Computed values

Formula  System  Theory  Remark  Result
film of Pd (001) on bismite-structured Bi₂O₃ (1̄01)  -  r²SCAN+rVV10 with HSE06 band edges  -  electron barrier 1.84 eV
monolayer MoSi2N4 on Ta(100)  -  r²SCAN+rVV10 with HSE06 band edges  the sheet didn't stay whole; this method failed a lab check: a barrier's change between two contacts, against spectra  electron barrier -0.024 eV; hole barrier 2.401 eV
Ta (110) [Im3̄m]/SrCuAs (112̄0) [P6₃/mmc] Schottky contact  -  r²SCAN+rVV10 with HSE06 band edges  this method failed a lab check: a barrier's change between two metals on one substrate  electron barrier 0.27 eV; hole barrier 0.25 eV
a-Zr₀.₇Ti₀.₃O₁.₂₂N₀.₅₂ gate dielectric on 1L WSe₂  -  r²SCAN with hybrid band edges  a learned potential made the glass; this method failed its lab check  electron barrier 0.474 eV; hole barrier 1.478 eV
PtAl₂–4H-SiC (0001) interface  -  r²SCAN with HSE06 band edges  this method failed its lab check  electron barrier 1.44 eV; hole barrier 1.69 eV
Rh₂Si–Si (111) interface, with Au segregation  -  r²SCAN with HSE06 band edges  this method failed its lab check  electron barrier 0.67 eV; hole barrier 0.45 eV
Cr₃Si–4H-SiC (0001) interface  -  r²SCAN with HSE06 band edges  this method failed its lab check  electron barrier 1.82 eV; hole barrier 1.31 eV
NbC (100)/1L α-In₂Se₃ (tetrahedral In down) junction  -  r²SCAN+rVV10 with HSE06 band edges  this method failed a lab check: a barrier's change between two contacts, against spectra  electron barrier -0.005 eV; hole barrier 1.543 eV
Ti5Si3 on InP(001)  -  r²SCAN with HSE06 band edges  this method failed a lab check: a barrier's change between two contacts on one III–V crystal; this method failed a lab check: a barrier's change between two nitrides or other such compounds on Si or Ge  electron barrier 0.51 eV; hole barrier 0.83 eV
TiN(001)/InP(001) heterojunction with Ga replacing In at the interface  incorporated dose: 1.43x10^14 at/cm2  HSE06  the Fermi level reaches a band edge; an idealized interface; the same calculation in r2SCAN failed its lab check on Si and Ge  electron barrier 0.03 eV; hole barrier 1.32 eV
ScAs (100) [Fm3̄m]/NaCl (100) [Fm3̄m] Schottky contact  -  r²SCAN+rVV10 with HSE06 band edges  this method failed a lab check: a barrier's change between two metals on one substrate  electron barrier 1.79 eV; hole barrier 4.90 eV
film of TiN (001) on rhombohedral perovskite-structured LaAlO₃ (101̄0)  -  r²SCAN+rVV10 with HSE06 band edges  -  electron barrier 0.96 eV
film of Zr (0001) on Sr-terminated orthorhombic perovskite-structured SrHfO₃ (101)  -  r²SCAN+rVV10 with HSE06 band edges  -  electron barrier 1.32 eV
film of Rh (111) on Zr-terminated orthorhombic perovskite-structured SrZrO₃ (101)  -  r²SCAN+rVV10 with HSE06 band edges  -  electron barrier 2.45 eV
ZrNi₃–GaN (0001) interface  -  r²SCAN with HSE06 band edges  this method failed its lab check  electron barrier 1.57 eV; hole barrier 1.58 eV
LiPd (101̄1) [P6̄m2]/LiTaO₃ (112̄0) [R3c] Schottky contact  -  r²SCAN+rVV10 with HSE06 band edges  this method failed a lab check: a barrier's change between two metals on one substrate  electron barrier 1.00 eV; hole barrier 4.24 eV
Zr (0001) [P6₃/mmc]/Li₂O (111) [Fm3̄m] Schottky contact  -  r²SCAN+rVV10 with HSE06 band edges  this method failed a lab check: a barrier's change between two metals on one substrate  electron barrier 2.35 eV; hole barrier 4.32 eV
Pd₂Ga–SiGe (001) interface  -  r²SCAN with HSE06 band edges  this method failed its lab check  electron barrier 0.74 eV; hole barrier 0.30 eV
P4/nmm CuMnAs(100) on P-3m1 Ge2Sb2Te5(0001)  -  r²SCAN+rVV10 with HSE06 band edges  this method failed a lab check: a barrier's change between two metals on one substrate  electron barrier 0.52 eV; hole barrier -0.19 eV
a-Ho₀.₉Ge₀.₁O₁.₅₅ gate dielectric on 1L WSe₂  -  r²SCAN with hybrid band edges  a learned potential made the glass; this method failed its lab check; 4f levels left out  electron barrier 2.484 eV; hole barrier 1.325 eV
Ag₃Sb–GaN (101̄0) interface  -  r²SCAN with HSE06 band edges  this method failed its lab check  electron barrier 1.34 eV; hole barrier 1.81 eV
Pb(111) on AlF3(11−20) (rhombohedral trifluoride structure)  -  r²SCAN+rVV10 with HSE06 band edges  -  electron barrier 0.87 eV
Na–AlGaSb₂ (001) interface  -  r²SCAN with HSE06 band edges  this method failed a lab check: a barrier's change between two contacts on one III–V crystal; this method failed a lab check: a barrier's change between two nitrides or other such compounds on Si or Ge  electron barrier 0.72 eV; hole barrier 0.13 eV
Hf₃Si₂–Si (001) interface, with As segregation  -  r²SCAN with HSE06 band edges  this method failed its lab check  electron barrier 0.24 eV; hole barrier 0.88 eV
NiZn on AlN(10-10)  -  r²SCAN with HSE06 band edges  this method failed its lab check  electron barrier 2.90 eV; hole barrier 2.70 eV
TiSe₂/1L SnSe₂ junction  -  r²SCAN+rVV10 with HSE06 band edges  this method failed a lab check: a barrier's change between two contacts, against spectra  electron barrier 0.364 eV; hole barrier 1.071 eV
ScAl₃ (111) [Pm3̄m]/HfO₂ (011) [Pbca] Schottky contact  -  r²SCAN+rVV10 with HSE06 band edges  this method failed a lab check: a barrier's change between two metals on one substrate  electron barrier 1.64 eV; hole barrier 4.37 eV
(0001)-oriented Y₃Si₅ contact on (111)-oriented silicon, with arsenic substituted for silicon at the interface  incorporated dose: 1.3x10^14 at/cm2  r2SCAN  a lone dopant may differ; an idealized interface; this method failed its lab check  electron barrier 0.10 eV; hole barrier 0.68 eV
TiAl (001) [P4/mmm]/CaHBr (001) [P4/nmm] Schottky contact  -  r²SCAN+rVV10 with HSE06 band edges  this method failed a lab check: a barrier's change between two metals on one substrate  electron barrier 0.60 eV; hole barrier 4.55 eV
V₃B₄ (110) [Immm]/CdTe (100) [F4̄3m] Schottky contact  -  r²SCAN+rVV10 with HSE06 band edges  this method failed a lab check: a barrier's change between two metals on one substrate  electron barrier 0.28 eV; hole barrier 1.01 eV
Nb2AlC on 4H-SiC(000-1)  -  r²SCAN with HSE06 band edges  this method failed its lab check  electron barrier 0.67 eV; hole barrier 2.47 eV
Fe(110) on CaF2(110) (fluorite structure)  -  r²SCAN+rVV10 with HSE06 band edges  -  electron barrier 3.84 eV